## BaZr(BO3)2 (barium zirconium borate) (space group R-3c, No. 167)
r²SCAN results
strain at the best simple match to Ge(001): 9.7 %